We ran B3LYP on Mg$_{2}$AsP$_{7}$ (No. 1) (-1% [001] uniaxial strain) and found that its calculated VBM–CBM gap is 1.6 eV.